Calculated properties

Formula; Case; Functional; Remark; Mean number of ruthenium atoms coordinating each tungsten atom; Mean W-W coordination number
non-crystalline Ru46W28N26; without spin polarization, covalent radii sum plus 0.45 Å tolerance for neighbours; r²SCAN; a learned potential made the glass; 7.18; 4.00